Simulation summary

Formula  Theory  Remark  Result
diffusion of the pair of substitutional Cl and a vacancy on N sites along the (11-22) twin boundary in WC-type TaN  GGA-PBEsol  not checked against measurements  migration energy barrier in the [1-100] direction 3.35 eV; migration energy barrier in the [11-2-3] direction 3.11 eV
diffusion of the pair of substitutional Sn and a vacancy on Si sites along the (112)[1-10] symmetric tilt grain boundary in C11b MoSi2  r²SCAN  not checked against measurements  migration energy barrier in the [1-10] direction 2.81 eV; migration energy barrier in the [11-1] direction 4.04 eV; minimum migration barrier over directions, relative to the bulk value 1.95 eV; migration barrier in the easiest direction minus the bulk's, plus the segregation energy -1.22 eV